Calculated properties

spinel manganese thiochromite by PW91 (remark: not the ground state) => magnetic moment 1.57 μB per atom; vs experiment: saturation moment per atom = 0.181 μB (spinel, 4.2 K, at 10 kOe)
RuHfSr2O6 (P4/mcc) by PBEsol => magnetic moment 0.20 μB per atom
Cr3Se4 (C2/m), opposite spins on successive (010) layers by LDA => magnetic moment 0.00 μB per atom
Ni5PtFeMn (Immm), under uniaxial strain of +1% in the [001] direction by r²SCAN => magnetic moment 1.33 μB per atom
Fe2BiLaO6 (P4/mmm) by PBEsol => magnetic moment 0.56 μB per atom
NiFeBa4O8 (Pc), +2.25% biaxial strain parallel to (001), zero out-of-plane strain by HSEsol => magnetic moment 0.43 μB per atom
GaVCSn (P3m1) by LDA => magnetic moment 0.06 μB per atom
Cu4PtCo (R-3m) by PBEsol => magnetic moment 0.28 μB per atom